Calculated properties

Task: estimate the MACE-MPA-0 (machine-learned potential) result for La<sub>4</sub>O<sub>4</sub>S<sub>3</sub>Te in Cm.
Answer: volume 21 Å³ per atom

Task: estimate the GGA-PBEsol result for a (0001) surface slab of Cu (around 10 Å in thickness).
Answer: electronic density of states near the Fermi level (within about 0.2 eV) 0.356 states/eV per atom

Q: What does r2SCAN meta-GGA give for a two-dimensional (2D) nanosheet of Ge<sub>2</sub>Se<sub>3</sub>Sn<sub>2</sub>Te<sub>5</sub>?
A: The mean nearest-neighbour (NN) spacing is 2.722 Å, the thickness d from the bottommost to the topmost atom is 3.599 Å, the cell parameter a is 7.716 Å, the unit cell dimension b is 13.56 Å, the Se–neighbour distance averaged over the 3 closest atoms is 2.667 Å and the Te–neighbour distance averaged over the 3 closest atoms is 2.873 Å.

Q: What does GGA-PBE give for the rutile GeO<sub>2</sub>(110) surface in P4<sub>2</sub>/mnm (film 6.3 angstroms in thickness)?
A: The CBM depth below vacuum is 6.3 eV.

Q: What does GGA-PBEsol give for the (100) surface of beta-Hg in I4/mmm (13.3 Å film)?
A: The WF is 4.6 eV.
Experimentally, Hg (solid, R-3m) has a work function of 4.46 eV (polycrystal, 173 K, photoemission).

Q: What does GGA-PBE give for Hf substituting for Zr in ZrNi4Zn in F-43m (1 in 4) (remark: doubtful: it includes the strain energy of another functional's geometry)?
A: The substitution energy E<sub>sub</sub> is 0.0 eV.

Q: What does GGA-PBEsol give for a (110) film of PdNi (about 9 Å thick ({100} on the underlying cubic axes))?
A: The cell parameter a is 3.555 Å, the unit cell dimension b is 3.768 Å, the mean nearest-neighbour (NN) spacing is 2.539 Å and the thickness d from the bottommost to the topmost atom is 7.614 Å.

Task: estimate the DFT-LDA result for the Al<sub>2</sub>GaNi<sub>2</sub>(11-20) surface in P3m1 (film 6.0 angstroms in thickness) (remark: doubtful).
Answer: electronic density of states near the Fermi level (within about 0.2 eV) 0.470 states/eV per atom

Q: What does rev-vdW-DF2 give for N<sub>3</sub>Ti<sub>2</sub>Zr in Immm?
A: The calculated energy gap is 0.0 eV.

Task: estimate the GGA-PBE result for a neutral Ga vacancy (next to 2 As and 2 N) in Ga3Al5N3As5 in Cm (32-atom cell).
Answer: calculated widest band gap in the vicinity of the Fermi level 0.655 eV and calculated occupied-unoccupied gap 0.000 eV

Q: What does optB88-vdW give for the B1 PbSe(001) surface (film 12.4 angstroms in thickness)?
A: The ionization potential is 4.7 eV.

Task: estimate the GGA-PBE result for Br substituting for Cl in LiCl in P3m1 (1 in 18).
Answer: calculated widest band gap in the vicinity of the Fermi level 5.753 eV and calculated occupied-unoccupied gap 5.753 eV
In the lab, undoped LiCl (rock salt, Fm-3m) shows a band gap of 9.4 eV (mostly low-temperature values).

Task: estimate the PBE+D3(BJ) result for GaIn<sub>5</sub>Se<sub>6</sub> in Cm.
Answer: formation energy from the elements -0.5 eV/atom

Task: estimate the GGA-PBE result for the PtRu<sub>3</sub>(111) surface in Pm-3m (film 8.8 angstroms in thickness).
Answer: electronic density of states near the Fermi level (within about 0.2 eV) 1.329 states/eV per atom

Q: What does GGA-PBEsol give for the AlGa<sub>3</sub>InP<sub>5</sub>(11-20) surface in R3m (film 7.8 angstroms in thickness)?
A: The CBM depth below vacuum is 4.2 eV.

Q: What does DFT-LDA give for the HLi<sub>4</sub>N(001) surface in I4<sub>1</sub>/a (film 12.3 angstroms in thickness)?
A: The calculated energy gap is 1.0 eV.

Q: What does r2SCAN+D3(BJ) give for As substituting for S (site 2 of 3) in TaMoS3Se in P3m1 (8.33% As)?
A: The cell parameter a is 3.301 Å, the cell length c is 12.29 Å, the doped-site bond distance d<sub>avg</sub>, averaged over the 3 nearest neighbours is 2.518 Å and the change in average atomic volume is 0.308 %.

Task: estimate the r2SCAN+D3(BJ) result for ordered Al<sub>0.25</sub>In<sub>0.75</sub>N in Pm-3m (remark: doubtful: it includes the strain energy of another functional's geometry).
Answer: mixing enthalpy with respect to Fm-3m AlN and Fm-3m InN 212.7 meV atom⁻¹

Q: What does WC give for CHf<sub>2</sub>N<sub>3</sub>Zr<sub>2</sub> in Cmmm (remark: doubtful: it includes the strain energy of another functional's geometry)?
A: The mixing enthalpy with respect to Cmmm Hf<sub>4</sub>CN<sub>3</sub> and Cmmm Zr<sub>4</sub>CN<sub>3</sub> is -5.589 meV atom⁻¹.

Task: estimate the GGA-PBEsol result for AgFeO<sub>2</sub> in R-3m.
Answer: electronic density of states near the Fermi level (within about 0.4 eV) 0.672 states/eV per atom, near-E<sub>F</sub> spin polarization -83.14 % and largest atomic spin magnetic moment 1.054 Bohr magnetons

Q: What does GGA-PBEsol give for CdZn3O4 in Amm2?
A: The volume is 13 Å³ per atom.

Q: What does DFT-LDA give for Nb<sub>W</sub> in C<sub>2</sub>SiW in P6<sub>3</sub>mc (1-in-8 replacement)?
A: The electronic density of states near the Fermi level (within about 0.4 eV) is 0.393 states/eV per atom.

Task: estimate the MACE-MPA-0 (machine-learned potential) result for CGeSi<sub>14</sub> in Pm.
Answer: volume 19 Å³ per atom

Task: estimate the PBE+rVV10L result for the (11-20) surface of GeSiCSn in P3m1 (7.5 Å film).
Answer: ionization potential 4.6 eV